tetragonal Al6Ni4RuIr (I4mm) by DFT-HSE06 -> theoretical band gap 0.0 eV
monoclinic MnCuBaTe3 (P21/m) by PBEsol+DMFT -> largest long-lived d-shell local moment in the paramagnetic state 3.873 μ_B, largest instantaneous d-shell magnetic moment 3.984 μ_B
rhombohedral SnGa2I6 (R3) by SCAN+rVV10 -> hole eff. mass (directional harmonic avg.) 1.232 m_e
Rh7Cd (Fm-3m) by DFT-HSE06 -> theoretical band gap 0.0 eV
MgCd3S3Te (P3m1) by DFT-r2SCAN -> average electron effective mass 0.16 m_e
trigonal TaHf2S5Te (P3m1), (0001) plane strained biaxially by -0.8% by HSE06+D3(BJ) -> DOS within ~0.2 eV of E_F 0.281 states/eV per atom
trigonal Mo2TiSe6 (P3m1), shear strain of +5.4% between the [1-100] and [11-20] directions by HSE06+D3(BJ) -> DOS within ~0.2 eV of E_F 0.048 states/eV per atom
orthorhombic AuYOS (Cmme) by SevenNet-0 (machine-learned potential) -> formation energy per atom -1.9 eV per atom
Ti4NiAl5 (P4/mmm) by vdW-DF-C09 -> formation energy per atom -0.5 eV per atom
trigonal CoRuAcO6 (P312) by DFT-PBEsol -> net magnetic moment μ 0.2 μ_B/atom
tetragonal WTi2C2 (P4/mbm) by vdW-DF2 -> DOS within ~0.2 eV of E_F 0.293 states/eV per atom
cubic CoUBa2S6 (Fm-3m) by MGGAC -> net magnetic moment μ 0.1 μ_B/atom
monoclinic Pt3SnS8 (C2/m), (100) plane strained biaxially by +2.4% by r²SCAN+rVV10 -> a 21.64 angstrom, unit-cell edge length b 3.664 angstrom, c 6.337 angstrom, theoretical density 6.635 g/cc, nearest-neighbor distance averaged over all atoms 2.425 angstrom, minimum first-shell distance around Pt 2.405 angstrom
tetragonal LiMgRbTe2 (I-4m2) by TM -> average electron effective mass 0.38 m_e
triclinic C9H5N (P-1), (010) plane strained biaxially by +1.5% by optB88-vdW (remark: doubtful: the cell may not be fully relaxed) -> theoretical band gap 2.9 eV
triclinic Ge4RuP4 (P1), -0.75% strain applied along the [100] axis by MVS -> hole eff. mass (directional harmonic avg.) 0.991 m_e